DFT results

## Sr<sub>2</sub>NiRhO<sub>6</sub> in P2<sub>1</sub>/c, No. 14
r2SCAN+U results
main component V<sub>zz</sub> of the EFG tensor at Sr: 3.63 ×10²¹ V/m²
(V<sub>xx</sub> − V<sub>yy</sub>)/V<sub>zz</sub> at the Sr site: 0.83
magnitude of C<sub>Q</sub>(Sr): 26.8 MHz
highest NQR transition frequency for Sr: 4.21 MHz
main component V<sub>zz</sub> of the EFG tensor at Ni: -0.23 ×10²¹ V/m²
(V<sub>xx</sub> − V<sub>yy</sub>)/V<sub>zz</sub> at the Ni site: 0.68

## Be₂MgBaF₈ in C2/m
r2SCAN results
effective mass of electrons: 0.62 m_e

## La<sub>5</sub>Ga<sub>4</sub>Al in P4/mmm, No. 123
r2SCAN results
reflectance at 450 nm: 63 %
reflectance at 550 nm: 63 %
reflectance at 633 nm: 58 %
reflectance at 650 nm: 59 %

## ErP<sub>3</sub>O<sub>9</sub> in Cc, No. 9
r2SCAN results
remark: 4f levels left out
energy above the convex hull: 11 meV/atom
volumetric mass density: 3.57 g/cm³

## Hf<sub>2</sub>Pt<sub>9</sub>Ag in P4/mmm, No. 123
r2SCAN results
remark: metallic, and in good metals electrons carry most of the heat
B/G ratio: 2.72
speed of sound (longitudinal): 4.25 km/s
speed of sound (transverse waves): 2.11 km/s
average sound velocity: 2.37 km/s
Debye temperature (Θ<sub>D</sub>): 281 K
glass limit of κ<sub>lat</sub>: 0.74 W/m·K

## Mn2Th3N6 in I4/mmm
r2SCAN results
mean atomic volume: 13.2 Å3/atom

## BaZnH4 in I41/amd
r2SCAN results
main component V<sub>zz</sub> of the EFG tensor at Ba: -0.66 ×10²¹ V/m²
(V<sub>xx</sub> − V<sub>yy</sub>)/V<sub>zz</sub> at the Ba site: 0.00
magnitude of C<sub>Q</sub>(Ba): 3.79 MHz
highest NQR transition frequency for Ba: 1.90 MHz
main component V<sub>zz</sub> of the EFG tensor at Zn: 1.87 ×10²¹ V/m²
(V<sub>xx</sub> − V<sub>yy</sub>)/V<sub>zz</sub> at the Zn site: 0.00

## SrMg<sub>6</sub>Sn<sub>6</sub> in Immm, No. 71
r2SCAN results
Fermi-level density of states: 0.45 per eV per atom

## Sr<sub>2</sub>NiRuZn<sub>6</sub> in R-3m, No. 166
r2SCAN results
Fermi-level density of states: 0.39 per eV per atom

## Sc<sub>2</sub>VTe<sub>4</sub> in Cm, No. 8
r2SCAN+rVV10 results
electron DOS effective mass: 3.4 m_e
effective density of states for electrons at T = 300 K: 1.6e+20 cm^-3
spacing of the two lowest conduction bands in the spin channel of the CBM: 0.28 eV
m<sub>h</sub>*: 0.71 m_e
m<sub>dh</sub>*: 0.98 m_e
hole effective density of states (Nv) at 300 K: 2.4e+19 cm^-3

## La<sub>2</sub>Ru in C2/m, No. 12
r2SCAN+rVV10 results
mean atomic volume: 30.1 Å3/atom

## Pd<sub>6</sub>Ag<sub>2</sub>Au in Fmmm, No. 69
r2SCAN results
ε<sub>2</sub>^inter(0.5 eV): 65
ε<sub>2</sub>^inter(0.75 eV): 50
ε<sub>2</sub>^inter(1 eV): 37
ε<sub>2</sub>^inter(1.25 eV): 28
ε<sub>2</sub>^inter(1.5 eV): 24
ε<sub>2</sub>^inter(2 eV): 16

## IrLa₆Cl₁₁ in C2/m
r2SCAN+rVV10 results
La 5d electron count per atom (filled states): 1.7
occupied La 5d band center relative to the valence band maximum: -3.60 eV
La 4f electron count per atom (filled states): 0.2
occupied La 4f band center relative to the valence band maximum: -3.46 eV
Ir 5d electron count per atom (filled states): 7.7
occupied Ir 5d band center relative to the valence band maximum: -2.66 eV

## Fe<sub>4</sub>Co<sub>2</sub>SnSi in P-4m2, No. 115
r2SCAN results
minimum Co–Si interatomic distance: 2.43 Å
minimum Fe–Co interatomic distance: 2.43 Å
smallest iron–iron separation d<sub>min</sub>: 2.44 Å
minimum Fe–Sn interatomic distance: 2.57 Å

## Ti8CoPd3 in P4/mmm
r2SCAN results
remark: metallic, and in good metals electrons carry most of the heat
B/G ratio: 2.28
speed of sound (longitudinal): 5.91 km/s
speed of sound (transverse waves): 3.11 km/s
average sound velocity: 3.48 km/s
Debye temperature (Θ<sub>D</sub>): 414 K
glass limit of κ<sub>lat</sub>: 1.1 W/m·K

## RbCuPdF<sub>5</sub> in Pnma, No. 62
r2SCAN results
total magnetic moment per atom: 0.00 Bohr magnetons per atom

## GdHS in P6<sub>3</sub>/mmc, No. 194
r2SCAN shifted to the HSE06 gap results
static refractive index n(0): 2.60
ion-clamped dielectric constant: 6.77
n(589 nm): 2.75
long-wavelength birefringence: 0.073
Δn(589 nm): 0.095
Abbe's number: 14

## manganese selenite in Pnma, No. 62
r2SCAN+U results
hole effective mass along [010]: 3.6 m_e
hole effective mass along the a axis: 3.7 m_e
m*<sub>h</sub>,∥c: 5.7 m_e

## TaNb<sub>2</sub>Ge<sub>6</sub> in C222, No. 21
r2SCAN results
main component V<sub>zz</sub> of the EFG tensor at Ta: 4.78 ×10²¹ V/m²
(V<sub>xx</sub> − V<sub>yy</sub>)/V<sub>zz</sub> at the Ta site: 0.47
magnitude of C<sub>Q</sub>(Ta): 366 MHz
highest NQR transition frequency for Ta: 76.7 MHz
main component V<sub>zz</sub> of the EFG tensor at Nb: 1.67 ×10²¹ V/m²
(V<sub>xx</sub> − V<sub>yy</sub>)/V<sub>zz</sub> at the Nb site: 0.18

## YCuTe<sub>2</sub> in P2/m, No. 10
r2SCAN+rVV10 results
avg. Bader charge (Y): 1.82 e
avg. Bader charge (Cu): 0.20 e
avg. Bader charge (Te): -1.01 e

## RhAc₂Cl in R-3m
r2SCAN+rVV10 results
ε<sub>2</sub>^inter(3 eV): 9.6
ε<sub>2</sub>^inter(5 eV): 4.9

## AcScIrO<sub>6</sub> in P312, No. 149
r2SCAN shifted to the HSE06 gap results
calculated absorption threshold measured from the band-gap energy: 0.08 eV
optical absorption edge at 10 μm⁻¹ (direct transitions only): 2.35 eV
linear absorption coefficient (direct transitions, 589 nm): 0.00 per μm
η<sub>max</sub> of an ideal 0.5 μm thick solar cell (direct transitions only): 16.9 %

## Sc2Rh in Fd-3m
r2SCAN results
Sc 3d partial density of states at the Fermi level per eV per Sc atom: 1.11
Rh 4d partial density of states at the Fermi level per eV per Rh atom: 0.18

## TlBaYBr<sub>6</sub> in P-31c, No. 163
r2SCAN+rVV10 results
avg. Bader charge (Tl): 0.73 e
avg. Bader charge (Ba): 1.58 e
avg. Bader charge (Y): 2.09 e
avg. Bader charge (Br): -0.73 e